Simulation summary

Gd6O12W in R-3 / DFT (r2SCAN) (remark: without scattering by spins) / lattice thermal conductivity κa at 300 K from r2SCAN BTE calculations: 3.64 W/m·K / κ_lat,b (300 K, BTE, r2SCAN): 3.64 W/m·K / c-axis lattice thermal conductivity at 300 K from the Boltzmann transport equation with r2SCAN: 4.68 W/m·K / isotopically pure average lattice thermal conductivity at 300 K (r2SCAN, BTE): 4.00 W/m·K / κL along the highest-κ direction at 300 K (r2SCAN, BTE): 4.68 W/m·K
AlHfZn in Imma, gap: HSE06, wavelength: 365, period: 100, width: 30, height: 150 / Meep, on PBEsol / wire-grid PER at 365 nm: 34.2 dB / wire-grid transmittance T at λ = 365 nm: 65 %
Ca2RuIrO6 in C2/m / r2SCAN with the gap of HSE06, with independent particles / imaginary part of the film's refractive index at 365 nm: 0.54 / index of refraction of the film at 365 nm: 2.16
Mg7Sn4 in Immm / Meep, on r2SCAN+rVV10 / wire-grid PER at 193 nm: 2.6 dB / wire-grid transmittance T at λ = 193 nm: 28 %
Cd5S4Se in R3m / DFT (r2SCAN) / bulk modulus: 58 GPa
Co2Fe in P4/mmm, (001) surface / DFT (r2SCAN) / surface energy: 2.76 J m⁻²
BaO2Rb2 in Pbcn, (100) surface / DFT (r2SCAN) / VBM depth below vacuum: 2.18 eV
C3A in R-3m / hybrid DFT (HSE06) / calculated direct band gap: 4.77 eV / density ρ: 2.96 g cm⁻³ / E_hull (compound itself excluded from the hull): 89 meV/atom [measured: Ca3Al2O6 (phase not stated): density = 3.038 g/cm³ (298 K, cubic)]
L12 Fe3Ga in Pm-3m / DFT (r2SCAN) / formation energy from the elements: -0.13 eV atom⁻¹
MgCdSe2 in P-4m2 / Boltzmann equation in r2SCAN+rVV10 / lattice thermal conductivity anisotropy ratio κ_max/κ_min at 300 K (BTE, r2SCAN): 1.20 / r2SCAN BTE phonon thermal conductivity κph in the direction of poorest heat conduction at 300 K: 6.00 W/m·K / r2SCAN+vdW average phonon linewidth-to-frequency ratio at 300 K: 1.2 % / directionally averaged lattice thermal conductivity κL at 300 K from the r2SCAN phonon BTE: 6.81 W/m·K
GaRhTa in Pnma, spin-orbit: if heavy / the bands' velocities (r2SCAN, with PBEsol's spin-orbit correction) / Drude plasma frequency from r2SCAN, SOC-corrected where applicable: 2.91 eV
CrFeSi2 in P2_1 / DFT (r2SCAN) / bulk modulus: 183 GPa
GeN4SiZn2 in Pmn2_1 / a fit to the RPA's screening (on r2SCAN's bands) / inverse screening length: 1.44 Å⁻¹
O5SSn in C2/c / r2SCAN+rVV10 / formation energy from the elements: -1.56 eV atom⁻¹
bismuth trioxide in Pccn / hybrid DFT (HSE06) / net magnetic moment μ: 0.00 μ_B/atom
pseudobrookite O5Sc2Ti, temperature: 300 / Boltzmann equation in the hybrid HSE06 / Tr(κph)/3 at 300 K at the HSE06 level: 9.37 W/m·K / lowest directional lattice thermal conductivity at 300 K from the Boltzmann transport equation with HSE06: 8.67 W/m·K / ratio of maximum to minimum directional lattice thermal conductivity at 300 K from the Boltzmann transport equation with HSE06: 1.12 / average phonon linewidth-to-frequency ratio at 300 K from the Boltzmann transport equation with HSE06: 2.57 % / fractional contribution of the wave-like channel to κph at T = 300 K (BTE, HSE06 force constants): 7.47 %
orthorhombic barium titanium oxide / hybrid DFT (HSE06) / calculated bandgap: 3.75 eV [measured: BaTiO3 (P4mm): band gap = 3.1 eV (single crystal)]
C10F14NNa in P-1 / DFT (r2SCAN) / formation energy from the elements: -1.19 eV atom⁻¹
Heusler Cu2InSc / anisotropic Eliashberg theory in r2SCAN / r2SCAN superconducting critical temperature from the anisotropic Eliashberg equations: 0.0 K
O7STe2 in Pmn2_1 / r2SCAN+rVV10 / density ρ: 4.65 g cm⁻³ / E_hull (compound itself excluded from the hull): -45 meV/atom / cohesive energy of the solid: 4.07 eV atom⁻¹ [measured: density = 4.61 g/cm³ (calculated from X-ray cell)]
FeSi-type RuSi in P213 / DFT (r2SCAN) / TDDFT absorption depth at 30.4 nm: 22.8 nm / TDDFT absorption depth at 58.4 nm: 7.7 nm / R(30.4 nm) from TDDFT: 0.94 % / R(58.4 nm) from TDDFT: 32.4 %
CuIr3 in Pm-3m / DFT (r2SCAN) / net magnetic moment μ: 0.00 μ_B/atom
BaO5Y2Zn in Pnma, (100) surface / DFT (r2SCAN) / surface energy: 1.19 J m⁻²
CuHf in P4/nmm, (110) surface / r2SCAN+rVV10 / work function: 4.39 eV